Computed values

When MoF2* on the Si-terminated hexagonal MoSi2(10-11) surface is calculated with rev-vdW-DF2, the nearest-neighbour Mo_ads–Si_surf distance is 2.49 Å, the minimum Mo(ads)-Mo(surf) bond distance is 2.56 Å, the nearest-neighbour F_ads–Si_surf distance is 1.71 Å and the length of the longest Mo-F bond within the adsorbed species is 2.37 Å.